{"formula": "fragmentation pathway [TiO(OH)]⁺ → Ti(OH) + [O]⁺ (gas phase)", "xc": "ωB97M-V//ωB97X-D3(BJ)", "remark": "not checked against measurements; a ground state's spin is unsure", "dissociation energy at 0 K [eV]": 13.38}
{"formula": "the gas-phase dissociation GaMe2Et⁺ → GaMe2⁺ + C2H5", "xc": "ωB97M-V//ωB97X-D3(BJ)", "remark": "not checked against measurements", "dissociation energy at 0 K [eV]": 0.80}
{"formula": "the gas-phase dissociation SiH(NH2)⁻ → Si(NH2) + H⁻", "xc": "ωB97M-V//ωB97X-D3(BJ)", "remark": "not checked against measurements; more diffuse functions might bind the anion more; the ion is at best metastable", "dissociation energy at 0 K [eV]": 2.32}
{"formula": "fragmentation pathway [NFBr]⁺ → NF + [Br]⁺ (gas phase)", "xc": "ωB97M-V//ωB97X-D3(BJ)", "remark": "not checked against measurements", "dissociation energy at 0 K [eV]": 2.74}
{"formula": "gas-phase dissociation ScCl3(OMe2)⁻ → ScCl2(OMe2) + Cl⁻", "xc": "ωB97M-V//ωB97X-D3(BJ)", "remark": "not checked against measurements", "dissociation energy at 0 K [eV]": 2.26}
{"formula": "splitting of MnCl(CO)5⁺ in vacuum into neutral MnCl(CO)4 and the CO cation", "xc": "ωB97M-V//ωB97X-D3(BJ)", "remark": "not checked against measurements; the double hybrid and the other functionals disagree; a ground state's spin is unsure", "dissociation energy at 0 K [eV]": 7.05}
{"formula": "the gas-phase dissociation TiCl3(NMe2)⁻ → TiCl2(NMe2)⁻ + Cl", "xc": "ωB97M-V//ωB97X-D3(BJ)", "remark": "not checked against measurements", "dissociation energy at 0 K [eV]": 5.02}
{"formula": "gas-phase fragmentation of the MoHF3⁻ anion to MoF3⁻ and atomic hydrogen", "xc": "ωB97M-V//ωB97X-D3(BJ)", "remark": "not checked against measurements; a ground state's spin is unsure", "dissociation energy at 0 K [eV]": 2.74}
{"formula": "gas-phase dissociation CH3CF=CH2⁺ → CH3CCH2⁺ + F", "case": "parent molecule: 2-fluoropropene", "xc": "ωB97M-V//ωB97X-D3(BJ)", "remark": "not checked against measurements", "dissociation energy at 0 K [eV]": 3.32}
{"formula": "unimolecular decomposition Mg(NH2)2⁻ → NH2 + Mg(NH2)⁻ in vacuum", "xc": "ωB97M-V//ωB97X-D3(BJ)", "remark": "not checked against measurements", "dissociation energy at 0 K [eV]": 2.63}
{"formula": "reaction TeOBr2⁺(g) → TeOBr⁺(g) + Br(g)", "xc": "ωB97M-V//ωB97X-D3(BJ)", "remark": "not checked against measurements", "dissociation energy at 0 K [eV]": 1.12}
{"formula": "the gas-phase dissociation Ir(SiH3)(CO)2⁻ → Ir(SiH3)(CO)⁻ + CO", "xc": "ωB97M-V//ωB97X-D3(BJ)", "remark": "not checked against measurements; includes a large, rough spin-orbit shift", "dissociation energy at 0 K [eV]": 1.59}
{"formula": "the gas-phase dissociation MoO2Cl2(AsH3)⁺ → MoO2Cl2 + AsH3⁺", "xc": "ωB97M-V//ωB97X-D3(BJ)", "remark": "not checked against measurements", "dissociation energy at 0 K [eV]": 0.69}
{"formula": "the gas-phase dissociation LaCl3(OMe2)⁻ → LaCl3⁻ + Me2O", "xc": "ωB97M-V//ωB97X-D3(BJ)", "remark": "not checked against measurements", "dissociation energy at 0 K [eV]": 0.40}
{"formula": "gas-phase dissociation V(NMe2)3⁻ → V(NMe2)2 + NMe2⁻", "xc": "ωB97M-V//ωB97X-D3(BJ)", "remark": "not checked against measurements", "dissociation energy at 0 K [eV]": 3.22}
{"formula": "the gas-phase dissociation IrClBr3⁺ → IrBr3 + Cl⁺", "xc": "ωB97M-V//ωB97X-D3(BJ)", "remark": "not checked against measurements", "dissociation energy at 0 K [eV]": 6.18}
{"formula": "the gas-phase dissociation SnMe(OH)2⁻ → Sn(OH)2⁻ + CH3", "xc": "ωB97M-V//ωB97X-D3(BJ)", "remark": "not checked against measurements", "dissociation energy at 0 K [eV]": 2.56}
{"formula": "fragmentation pathway [CrBr3]⁺ → CrBr2 + [Br]⁺ (gas phase)", "xc": "ωB97M-V//ωB97X-D3(BJ)", "remark": "not checked against measurements; unsure, as CCSD(T) disagrees; a ground state's spin is unsure; spin-contaminated", "dissociation energy at 0 K [eV]": 3.75}
{"formula": "reaction CoClBr⁺(g) → CoBr⁺(g) + Cl(g)", "xc": "ωB97M-V//ωB97X-D3(BJ)", "remark": "not checked against measurements", "dissociation energy at 0 K [eV]": 2.13}
{"formula": "gas-phase dissociation MnCp(NH2)⁻ → Mn(NH2)⁻ + Cp", "xc": "ωB97M-V//ωB97X-D3(BJ)", "remark": "not checked against measurements", "dissociation energy at 0 K [eV]": 2.73}
{"formula": "gas-phase fragmentation of the TaHF3⁻ anion to TaF3⁻ and atomic hydrogen", "xc": "ωB97M-V//ωB97X-D3(BJ)", "remark": "not checked against measurements", "dissociation energy at 0 K [eV]": 3.11}
{"formula": "the gas-phase dissociation Ni(CO)⁺ → Ni + CO⁺", "xc": "ωB97M-V//ωB97X-D3(BJ)", "remark": "not checked against measurements; unsure, as CCSD(T) disagrees; the double hybrid and the other functionals disagree", "dissociation energy at 0 K [eV]": 8.39}
{"formula": "gas-phase reaction RuI(CO)3⁻ → Ru(CO)3 + I⁻", "xc": "ωB97M-V//ωB97X-D3(BJ)", "remark": "not checked against measurements; unsure, as CCSD(T) disagrees", "dissociation energy at 0 K [eV]": 2.30}
{"formula": "fragmentation pathway [WSCl2]⁺ → WCl2 + [S]⁺ (gas phase)", "xc": "ωB97M-V//ωB97X-D3(BJ)", "remark": "not checked against measurements; a ground state's spin is unsure", "dissociation energy at 0 K [eV]": 7.48}